A sheet of Ni3GeTe2 (two layers, parallel, Te over Te) was studied in r2SCAN+rVV10, where its density of states within about 0.2 eV of the Fermi energy equals 0.528 states/eV per atom and its adhesion energy between the two layers equals 0.308 J/m2.
AuBa4CuPt2 (R3m) (2:2 superlattice) was studied in r2SCAN meta-GGA, where its volume per atom equals 39 A^3/atom.